DFT results

Calculations on SnGe3S4 (space group C2/m) with DFT-r2SCAN yield a unit cell dimension a of 12.87 Å, a unit-cell edge length b of 3.884 Å, a cell parameter along the c axis of 6.885 Å, a density of 4.560 g/cm³, a mean NN distance of 2.594 Å and a β angle of the conventional unit cell of 100.5 deg.
With DFT-PBEsol, we obtain for HfZr2NbO8 (space group Pmm2, No. 25) (uniaxial strain ε = -3% along [100]) a unit cell dimension a of 3.455 Å, a unit-cell edge length b of 3.623 Å, a cell parameter along the c axis of 10.26 Å, a density of 7.527 g/cm³, a mean NN distance of 2.046 Å and a minimum first-shell distance around Hf of 2.035 Å.
In the lab, Sc2O3 (cubic, Ia-3) at ambient pressure shows a density of 3.86 g/cm³ (293 K). With DFT-PBEsol, we obtain for Sc2O3 (space group R-3c, No. 167) (pressurized to 15 GPa) a unit cell dimension a of 5.231 Å, a cell parameter along the c axis of 13.64 Å, a density of 4.251 g/cm³, a mean NN distance of 2.013 Å and a mean distance between the scandium site and the 6 closest atoms of 2.076 Å.
Calculations on Ge4S7Se (space group P3m1) with PBE+D3(BJ) yield a unit cell dimension a of 3.434 Å, a cell parameter along the c axis of 23.20 Å, a density of 4.162 g/cm³, a mean NN distance of 2.431 Å, a minimum first-shell distance around S of 2.420 Å and a maximum distance from S to its first-shell neighbors of 2.424 Å.
When unstrained AgO (P21/c) is measured, the density is 7.5 g/cm³ (298 K). With DFT-PBEsol, we obtain for AgO (space group P4_2/mmc, No. 131) (+0.75% (001) biaxial strain) a unit cell dimension a of 3.251 Å, a cell parameter along the c axis of 5.435 Å, a density of 7.163 g/cm³, a mean NN distance of 2.119 Å, a minimum first-shell distance around Ag of 2.119 Å and a maximum distance from Ag to its first-shell neighbors of 2.119 Å.
With PBE+U, we obtain for Sr2Mn2CuO5 (space group C2/m, No. 12) a unit cell dimension a of 5.410 Å, a unit-cell edge length b of 18.97 Å, a cell parameter along the c axis of 3.440 Å and a β angle of the conventional unit cell of 129.0 deg.
With DFT-PBE, we obtain for TiSiC2 (space group P3m1, No. 156) a unit cell dimension a of 3.200 Å, a cell parameter along the c axis of 10.66 Å, a density of 3.513 g/cm³, a mean NN distance of 1.947 Å, a minimum first-shell distance around C of 1.899 Å and a maximum distance from C to its first-shell neighbors of 2.093 Å.
Calculations on Mo2SSe3 (space group P-6m2, No. 187) (-0.75% (0001) biaxial strain) with PBE+D3(BJ) yield a unit cell dimension a of 3.220 Å, a cell parameter along the c axis of 25.20 Å, a density of 6.761 g/cm³, a mean NN distance of 2.482 Å, a minimum first-shell distance around Se of 2.517 Å and a maximum distance from Se to its first-shell neighbors of 2.525 Å.
With DFT (LDA), we obtain for ReRu9 (space group P-6m2, No. 187) (-1% (0001) biaxial strain) a unit cell dimension a of 2.652 Å, a cell parameter along the c axis of 21.24 Å, a density of 14.06 g/cm³, a mean NN distance of 2.614 Å, a minimum first-shell distance around Re of 2.640 Å and a maximum distance from Re to its first-shell neighbors of 2.652 Å.
With DFT-r2SCAN, we obtain for Lu4Ti3O12 (space group R-3, No. 148) (pressurized to 8 GPa) a unit cell dimension a of 5.339 Å, a cell parameter along the c axis of 24.58 Å, a density of 8.500 g/cm³, a mean NN distance of 1.970 Å, a minimum first-shell distance around O of 1.896 Å and a maximum distance from O to its first-shell neighbors of 2.192 Å.
In the lab, unstrained Pr2O3 (hexagonal, P-3m1) shows a = 3.857, c = 6.012 Å. In the lab, unstrained Pr2O3 (trigonal, P-3m1) shows a density of 6.88 g/cm³. With DFT-PBE, we obtain for hexagonal Pr2O3 (uniaxial strain ε = -3% along [1-100]) a unit cell dimension a of 3.766 Å, a cell parameter along the c axis of 6.067 Å, a density of 7.178 g/cm³, a mean NN distance of 2.341 Å, a minimum first-shell distance around Pr of 2.296 Å and a maximum distance from Pr to its first-shell neighbors of 2.725 Å.
With DFT-PBE, we obtain for Mn3CoSi4 (space group R3, No. 146) (uniaxial strain ε = -2% along [0001]) a unit cell dimension a of 6.391 Å, a cell parameter along the c axis of 7.598 Å, a density of 6.230 g/cm³, a mean NN distance of 2.276 Å, a minimum first-shell distance around Co of 2.234 Å and a maximum distance from Co to its first-shell neighbors of 2.767 Å.